formula	symmetry	case	method	remark	result
Mo replacing Ni at the Σ11 (113)[1-10] STGB in fluorite-structure NiSi2	-	solute on the most highly compressed Ni site, 0.72 nm² of boundary per solute atom	r2SCAN meta-GGA	not checked against measurements	solute binding energy relative to a substitutional site in bulk NiSi2, negative if bound 0.47 eV
Ta2Si	I4/mcm	unsupported 0.78-nm-thick nanosheet with (101) faces, made, [1-1-1] transport at 300 K, 12 atomic layers, two Ta-terminated surfaces with an as-cut outer Ta–Si interlayer distance of 0.34 Å	PBEsol on rescaled r²SCAN geometries	not checked against measurements	ballistic conductance per unit width for a Fermi level shift of -0.2 eV 3.97 G₀/nm; ballistic conductance per unit width for a Fermi level shift of -0.1 eV 4.24 G₀/nm; ballistic conductance per unit width for a Fermi level shift of +0.1 eV 4.00 G₀/nm; ballistic conductance per unit width for a Fermi level shift of +0.2 eV 3.98 G₀/nm
BHOC(CF3)(CHC(CF3)(O)) adsorbed on Rh(100)	-	-	rev-vdW-DF2	some starts fell apart, so it may be short-lived	q_ads (Bader) -0.76 e; work-function difference between the surface with and without the adsorbate, one adsorbate per 1.82 nm² 0.27 eV; highest adsorbate normal-mode frequency (harmonic approximation) 3033 cm-1
gas-phase dissociative electron attachment e⁻ + InCl2(hfac) → InCl2 + hfac⁻	-	hfac: hexafluoroacetylacetonato	B2GP-PLYP-D3(BJ)//ωB97X-D3(BJ)	not checked against measurements	0 K thermochemical limit for the reaction -0.21 eV
monoclinic HfO2	-	Sc–Zr defect pair (ScHf–ZrHf), charge +1, spin 1, about C1 symmetry, nucleus: O with 2 Hf at 2.16 to 2.26 Å and 1 Sc at 2.19 Å, 2.73 Å from the atom with the most spin	HSE06 hybrid DFT	-	¹⁷O A-tensor eigenvalue of smallest magnitude 28.0 MHz; ¹⁷O principal hyperfine coupling constant (middle by magnitude) 35.8 MHz; principal component of A(¹⁷O) with the largest absolute value -141 MHz; A_iso^core(¹⁷O) 52.1 MHz
In-Ga-O in the amorphous phase (In:Ga at. ratio 2:1)	-	O atom (bonded to 3 In and 1 Ga; 3.06 Å from the defect) at an O vacancy holding one H (charge -1; as H on metal; the missing O was bonded to 2 In and 2 Ga; nearest metals In at 1.6 Å, In at 2.0 Å, Ga at 2.2 Å, Ga at 3.0 Å and Ga at 3.3 Å)	r2SCAN meta-GGA	not checked against measurements; a learned potential made the glass; it may ionize in a larger cell; metals trap two of the electrons, and in HSE06 such forms are almost never as stable as charge +1; includes a lasting rearrangement of the glass; without the cell's charged background, about 0.2 eV higher per unit of positive charge; with the core hole its sign may differ	O 1s XPS binding energy shift (initial-state approximation) referenced to the mean of all O sites in the defect-free film -0.02 eV; change in the atom's initial-state O 1s binding energy on introducing the defect -0.20 eV
reaction Ir(EtCp)(cod)* + O* → Ir(cyclo[CCH2CH2CHCHCH2CH2CH])(EtCp)* + OH* on Ir(100)	-	cod: 1,5-cyclooctadiene	harmonic transition-state theory on r²SCAN+rVV10//rev-vdW-DF2	the same calculation in rev-vdW-DF2 missed its lab check on barriers; a lower minimum lies just before the saddle	log10(k_f/s⁻¹) at 200 °C, per site at unit coverages -5.4; log10(k_f/s⁻¹) at 300 °C, per site at unit coverages -2.2; log10(k_f/s⁻¹) at 400 °C, per site at unit coverages 0.1
reaction Ru(acac)3* → Ru(acac)2* + acac* on Ru(0001) precovered with 5.7 NH per nm²	-	1.59 nm² cell, acac: acetylacetonate	RPBE//rev-vdW-DF2	the barrier may be far too high, as the path may not begin at the reactant's lowest pose; any barrier to entering the layer is left out; DFT didn't follow the whole path	apparent activation energy relative to the gas-phase reactant 3.49 eV
(0001) face of hexagonal-phase La2O3 after hydroxylation, with OH at an areal density of 10.0 nm⁻²	-	Cl atom (bonded to 2 La of the surface; accepting 2 H bonds from O) of reacted HCl (split into Cl (on La) and H (on O)), 0.83 nm⁻² coverage	PBEsol ΔSCF on r²SCAN+rVV10 geometries	its lab check passed, but had no case like this; one of several forms of this termination; the surface is metastable, as it has a lower form; other products may be lower; a little less sure, as it converged slowly	Cl 2p3/2 core ionization energy (relative to the vacuum level of the surface with no adsorbate, calibrated using one experimental peak) 201.79 eV
HfZrO4	Pc	Al on Hf's site next to N on O's site, polar orthorhombic phase, Hf and Zr in alternate (001) planes, charge +1, spin 1/2, on the O site with 2 Hf and 1 Zr at a mean 2.11 Å, about C1 symmetry, nucleus: Hf with 7 O at 2.08 to 2.29 Å, 3.13 Å from the atom with the most spin	r²SCAN on HSE06 geometries	the isotropic part lacks core polarization	¹⁷⁷Hf isotropic hyperfine parameter a_iso 25.0 MHz; ¹⁷⁷Hf anisotropic hyperfine parameter b (A∥ = a + 2b) 2.08 MHz
MoP	P-6m2	Si interstitial migration	r2SCAN meta-GGA	not checked against measurements	migration barrier E_m (∥ [001]) 1.07 eV; migration barrier in all three dimensions 1.36 eV; formation energy of the highest transition state for Si migration, referenced to bulk Si 5.75 eV
GaN	P63mc	ordered alloy with Ge substituting for 1 of 8 Ga atoms, wurtzite phase, neutral Ga7GeN8 cell with P3m1 symmetry, under uniaxial tensile stress in the [0001] direction	DFT (PBEsol)	-	Cauchy stress at 1% tensile strain 2.64 GPa; Cauchy stress at 2.5% tensile strain 6.75 GPa; Cauchy stress at 5% tensile strain 13.3 GPa; Cauchy stress at 7.5% tensile strain 19.1 GPa; Cauchy stress at 10% tensile strain 23.7 GPa; Cauchy stress at 12.5% tensile strain 26.5 GPa